Simulation summary

According to B2GP-PLYP-D3(BJ)//ωB97X-D3(BJ), the gas-phase dissociative electron attachment e⁻ + nPrSH → CH3CH2CH2S⁻ + H (parent molecule: 1-propanethiol) (remark: not checked against measurements) has a 0 K thermochemical limit for the reaction of 1.72 eV.
At the LAK on r2SCAN geometries level, an O atom (bonded to 3 Ga at 1.80 to 1.99 Å) in amorphous InGaZnO4 (cooled at 270 K/ps) (defect-free, quenched sample 4) (remark: such values missed their lab check; a learned potential made the glass) shows an oxygen-17 quadrupolar coupling C_Q of 4.19 MHz.
According to HSE06, Sn_Se defect in a free-standing InSe monolayer has a most stable charge state for E_F at midgap of 0.00 e, a most positive thermodynamically stable charge of 1 e and a lowest stable charge state of -1 e.
At the ωB97X-D3(BJ) level, gaseous Al(OEt) (name: ethoxoaluminium) shows a Hirshfeld charge on Al of 0.24 e and a partial charge of the coordinated ethoxy group in the Hirshfeld scheme of -0.24 e.
According to r2SCAN, an In atom (with a share of the trapped electrons; neighbours O at 2.09, 2.17, 2.25 and 2.40 Å; nearest metal Zn at 2.67 Å; 3.27 Å from the defect) at interstitial H (charge -1; as a hydroxyl; nearest metals Ga at 2.4 Å, Zn at 2.6 Å, In at 2.9 Å, Zn at 3.0 Å and Zn at 3.0 Å) in amorphous In-Ga-Zn-O (In:Ga:Zn = 1:3:2) (remark: a learned potential made the glass; metals trap two of the electrons, and in HSE06 such forms are almost never as stable as charge +1; includes a lasting rearrangement of the glass) has an increase in s-electron count within the atomic sphere relative to the same atom without the defect of 0.12.
At the r2SCAN+rVV10 level, monoclinic Hf0.5Zr0.5O2, space group P21/c, doped with lanthanum (6.25% of cation sites) and containing 1.56% compensating oxygen vacancies (clamped to the polar phase's (001) plane at +3% biaxial strain, in its own lowest orientation, one quasi-random Hf15Zr15La2O63 cell) shows an ECN(O) of 3.3 and an average bond length of O of 2.145 Å.
At the r2SCAN+rVV10 with HSE06 band edges level, Al-site Cu in ordered In0.75Al0.25As (P-43m, no. 215) (an ordered alloy) (remark: spin-orbit coupling matters here, and is left out; less sure for a partly filled d or f shell; this method missed its lab check) shows an acceptor ionization energy (0/-) of 0.21 eV, a (0/-) CTL below the CBM of 0.83 eV, a (-/2-) CTL above the VBM of 0.71 eV and a (-/2-) CTL below the CBM of 0.32 eV.
At the r2SCAN level, Si-doped InGaZnO4 (R3m, 25% of Ga sites substituted, 3.1×10²¹ cm⁻³) (crystal with Ga and Zn in separate layers, periodic array of neutral dopants, at the undoped r2SCAN lattice, no spin-orbit coupling) (remark: the same calculation in HSE06 missed its lab check) shows an electron Drude effective mass of 0.696 mₑ and an unscreened plasma energy ħω_p of 2.46 eV.
At the a collision-limit estimate on CCSD(T)//PBE0-D3(BJ) level, the gas-phase reaction TaCl(OH)4 → Ta(OH)4 + Cl (remark: not checked against measurements) shows a log10 of the upper limit to the high-pressure-limit rate constant (s⁻¹) at 200 °C of -30.2, a log10 of the upper limit to the high-pressure-limit rate constant (s⁻¹) at 300 °C of -21.8 and a log10 of the upper limit to the high-pressure-limit rate constant (s⁻¹) at 400 °C of -15.9.
At the HSE06 level, an N dangling bond (backed by three Al) near the interface of Al2O3 on Al0.25Ga0.75N(0001) (1.3 Å into the Al0.25Ga0.75N from interface 2, the N face, (000-1), of Al0.25Ga0.75N against Al2O3) (remark: one site in one model) shows a spin-only total magnetic moment of the supercell, charge state -1 of 0.00 μ_B, a length of the shortest bond formed by the N atom, with Al, charge state -1 of 1.812 Å and a q_IAO(N), charge state -1 of -1.12 e.
According to rev-vdW-DF2//r2SCAN+rVV10, the reaction O-[C5H13O2Si]* + HfCp(NMe2)3 → O-Hf(C5H5)(NMe2)2* + [C5H13O2Si]NMe2 (HfCp(NMe2)3 = (cyclopentadienyl)tris(dimethylamido)hafnium) at a full inhibitor layer of trimethoxy(propyl)silane (bound by Si(nPr)(OMe)3 + H* → SiC5H13O2* + CH4O; 2.8 per nm²), less one molecule per cell, on a-SiO2 with an OH site density of 4.1 sites/nm² (1.45 nm² cell) (remark: not checked against measurements; one patch of a glass that a learned potential made; the separated products may be too high; the slab has a lower form) has an energy of the separated products relative to the separated reactants of 0.11 eV.
At the ωB97M-V//ωB97X-D3(BJ) level, the process Si2H5Cl(g) + e⁻ → SiH2ClSiH2⁺(g, rearranged) + H(g) + 2e⁻ (parent molecule: chlorodisilane) (remark: not checked against measurements) shows a 0 K thermochemical limit for the reaction of 10.89 eV.
At the LAK + defect scattering theory level, Ta on Cu's site in CuAl2 (I4/mcm) (remark: not checked against measurements) shows a direction-averaged residual resistivity per atomic percent in the dilute limit of 19.0 μΩ cm per at.%.
According to HSE06, F adatom on free-standing monolayer black phosphorus has a most stable charge state for E_F at midgap of 0.00 e, a most positive thermodynamically stable charge of 1 e and a lowest stable charge state of -1 e.
According to r2SCAN, an In atom (bonded to 5 O; 3.13 Å from the defect) at interstitial H (charge -1; as a hydroxyl; nearest metals In at 2.5 Å, In at 2.7 Å, Zn at 2.8 Å, Zn at 2.8 Å and In at 2.9 Å) in amorphous In-Ga-Zn-O (In:Ga:Zn = 2:1:1) (remark: such values missed their lab check, which had only other elements; a learned potential made the glass; the structure isn't a minimum in HSE06; metals trap two of the electrons, and in HSE06 such forms are almost never as stable as charge +1; includes a lasting rearrangement of the glass; the sign means little, as η is near 1) has a C_Q (e²qQ/h) of ¹¹⁵In of 215 MHz and a quadrupolar asymmetry parameter η_Q of 1.
At the r2SCAN level, a Ga atom (neighbours O at 1.89, 1.91, 2.00 and 2.03 Å; H at 1.73 Å; nearest metal In at 3.08 Å; 1.73 Å from the defect) at an O vacancy holding two H (charge +2; as one H on metal and a hydroxyl; the missing O was bonded to 3 In and 1 Ga; nearest metals Ga at 1.8 Å, In at 2.3 Å, In at 2.3 Å, In at 2.3 Å and In at 3.5 Å) in amorphous In-Ga-Zn-O (In:Ga:Zn = 5:1:3) (remark: such values missed their lab check; a learned potential made the glass) shows a ⁷¹Ga QCC (C_Q) of -24.6 MHz and a quadrupolar asymmetry parameter η_Q of 0.77.
At the r2SCAN-D4/SMD//B3LYP-D4 with no outer waters and a literature proton hydration energy level, the formation of the [FeF3(OH)(H2O)2]⁻ anion by H⁺ release from aqueous [FeF3(H2O)3] (remark: the same calculation in ωB97M-V/SMD missed its lab check; the method's mean absolute error on like measurements is 4.0 log units) shows a dissociation constant (pKa, 25 °C) of 6.6.
According to optB88-vdW//rev-vdW-DF2, the elementary step HCN* → CH* + N* at the Al/Ir-terminated (110) surface of IrAl (remark: the same calculation in rev-vdW-DF2 missed its lab check) has an activation barrier relative to the adsorbed reactant of 1.30 eV and an E_TS − E(gas-phase reactant) of 0.22 eV.
At the r2SCAN level, CaSn3 (Pm-3m, no. 221) (r2SCAN structure) (remark: the lattice has imaginary phonons at 295 K in one or more functionals) shows a specific Sharvin conductance, (001) plane of 0.368 ×10¹⁵ S/m², a specific Sharvin conductance, (110) plane of 0.376 ×10¹⁵ S/m² and a specific Sharvin conductance, (111) plane of 0.374 ×10¹⁵ S/m².
According to B3LYP-D4/C-PCM with no outer waters, aqueous [Co(NH3)4(H2O)2]³⁺ (octahedral, singlet) has a shortest bond length from Co to ammonia of 1.931 Å, a longest bond length from Co to ammonia of 1.965 Å and a Co–OH2 bond length of 1.981 Å.
At the ωB97M-V//r2SCAN+rVV10 level, SiH2(NHtBu)2 adsorbed on a free monolayer of h-BN (coverage 0.74 per nm², intact) (remark: not checked against measurements) shows an adsorption energy E_ads (negative = exothermic) of -0.75 eV.
At the ωB97M(2)//PBE0-D3(BJ) level, the gas-phase reaction BiH2(vinyl) → BiH3 + C2H2 (remark: not checked against measurements) shows an enthalpy of reaction at 298 K of 142.2 kJ mol⁻¹.
At the rev-vdW-DF2 level, CH3NC(CH3)O* → CH3C(O)NCH2* + H* on Ru(10-15) (remark: not checked against measurements) shows a ΔE_r (each adsorbed species calculated separately) of -0.02 eV.
According to ωB97M-V//ωB97X-D3(BJ), gaseous Mn(CO)3⁺ (cation of: tricarbonylmanganese) has a ground-state multiplicity of 5.
At the HSE06 on r2SCAN+rVV10 geometries level, wurtzite AlN with Mg on 16.7% of the cation sites and Si on 16.7% of the cation sites ((0001) film at -3% biaxial strain, one quasi-random Al32Mg8Si8N48 cell) (remark: this method missed its lab check) shows a theoretical bandgap energy (counting any defect levels) of 4.46 eV.
At the r2SCAN+rVV10 level, one Li atom on free-standing graphene with a single C vacancy, at 2% biaxial tension (remark: not checked against measurements) shows a barrier to cross the sheet from its landing position of 2.39 eV.
According to PBEsol ΔSCF on r2SCAN+rVV10 geometries, a C atom (in C6H18N3Si; bonded to 3 H and N; C-N 1.45 Å) of reacted SiH(NMe2)3 (split into C6H18N3Si (on Ir) and H (on Ir)) on Ir(111) (clean surface) (coverage 0.98 per nm²) (remark: its lab check passed, but had no case like this; other products may be lower; the hole is probably overscreened in this small cell) has an E_B(C 1s) (E_F = 0, calibrated to one experimental line) of 285.60 eV.
At the r2SCAN level, an additional O atom in a-WN (in one cell, at the most stable site, with nearby atoms W 2.08, W 2.10, W 2.12, W 2.18 Å away, without zero-point energy) (remark: not checked against measurements; a learned potential made the glass) shows a solution energy E_s per dissolved atom at the energetically preferred site, from O2 gas (spin S = 1) of -2.90 eV.
At the PBEsol level, wurtzite Al0.67Sc0.33N with Ga on 8.33% of the cation sites ((0001) film at 0% biaxial strain, one quasi-random Al28Sc16Ga4N48 cell, lowest unconstrained path found for polarization reversal in 48 formula units) (remark: not checked against measurements) shows a transition-state energy for polarization switching, relative to the initial polar state of 65.0 meV per formula unit.
At the r2SCAN level, ZrO2 (polar orthorhombic, No. 29) doped with Y and Nb on 3.12% and 3.12% of the cation sites respectively (stress-free, one quasi-random Zr30YNbO64 cell, uniform polarization reversal with the polar and spacer layers swapping roles) (remark: not checked against measurements; another path to the same state is lower) shows a transition-state energy for polarization switching, relative to the initial polar state of 72.7 meV per formula unit.
According to r2SCAN, ZnO (P6_3mc, no. 186) (wurtzite structure, in shear on (10-10) along [-12-10], other stresses relaxed) has a lowest phonon frequency at 21% shear strain (small-supercell wavevectors, translational modes excluded, negative if imaginary) of 1.89 THz.
At the rev-vdW-DF2//r2SCAN+rVV10 level, tricarbonyl(1,3-cyclohexadiene)ruthenium adsorbed on clean TiN (100) facet (1.16 nm² cell) (remark: not checked against measurements) shows a molecular ΔE_ads (negative for binding) of -1.10 eV.